At the PBE level, the zinc tungsten oxide (001) surface [P2/c, monoclinic] (7.5 Å thick layer) shows a specific surface energy of 0.93 J/m^2. At the PBEsol level, the titanium disulphide (110) surface [I-42d, tetragonal] (9.6 Å thick layer) (remark: doubtful: the cells may differ in a second way, such as a distortion that only some of them made, so their differences needn't come from the stated change) shows a specific surface energy of 0.00 J/m^2.